Computed values

Task: estimate the r2SCAN result for the neutral nitrogen interstitial in ZnPt3Ca2 [R-3m, no. 166] (24-atom cell, from the pure elements).
Answer: ΔE_f 1.78 eV

Task: estimate the r2SCAN result for the (100) surface of ThOsSi3 [I4mm] (8.4 Å film).
Answer: surface energy per unit area 1.60 J m-2

Q: What does r2SCAN give for the (110) surface of MgNbZn2 [P4/mmm] (8.3 Å film)?
A: The average nearest-neighbor distance is 2.751 Å, the slab thickness d between the centres of the outermost atoms is 6.902 Å and the closest atom–atom distance is 2.704 Å.

Q: What does r2SCAN+rVV10 give for a nitrogen substitutional on oxygen in CoB2SnO6 [R-3, no. 148] (1 in 18)?
A: The total magnetization of the cell is 10 μ_B and the largest atomic spin magnetic moment is 2.834 μ_B.

Q: What does HSE12s give for PtTa8 [I4/mmm, no. 139]?
A: The electronic DOS in a window of about ±0.2 eV centered on the Fermi energy is 0.590 states/eV per atom.

Task: estimate the LDA result for the (110) surface of PdNi4Cu4 [I4/mmm] (10.7 Å film).
Answer: electronic DOS in a window of about ±0.2 eV centered on the Fermi energy 1.471 states/eV per atom, spin polarization P close to the Fermi level -53.80 % and largest atomic spin magnetic moment 0.503 μ_B

Task: estimate the HSE06 result for a neutral Mn vacancy (site 1 of 2) in Cs2Mn3Se4 [Ibam] (36-atom cell) (remark: not the ground state).
Answer: computed largest energy gap near the Fermi level 2.064 eV, total magnetization of the cell 53 μ_B and largest atomic spin magnetic moment 4.503 μ_B

Task: estimate the r2SCAN+rVV10 result for the (100) face of AuMnO3 [P21/m, no. 11] (4.4 Å film) (remark: not the ground state).
Answer: largest atomic spin magnetic moment 3.384 μ_B

Q: What does PBEsol give for BGe5N8 [Cc, no. 9] (middle pair) (remark: doubtful: the cell, or its vacuum, may be too small for this result)?
A: The energy change ΔE on forming the pair from isolated defects is -0.703 eV.

Q: What does HSEsol give for a potassium substitutional on barium in InOsBa2O6 [Fm-3m, no. 225] (1 in 6) (remark: not the ground state)?
A: The computed largest energy gap near the Fermi level is 1.452 eV, the computed energy of the lowest unoccupied state relative to the highest occupied state is 0.000 eV, the total magnetization of the cell is 8 μ_B and the largest atomic spin magnetic moment is 1.571 μ_B.

Task: estimate the mTASK result for a radium substitutional on cesium in CsNO2 [P3121, no. 152] (1 in 9).
Answer: total magnetization of the cell 1 μ_B and largest atomic spin magnetic moment 0.241 μ_B

Q: What does PBEsol give for the (010) face of SnGaBa2As [P21/m, no. 11] (4.6 Å film)?
A: The computed E_gap is 0.84 eV.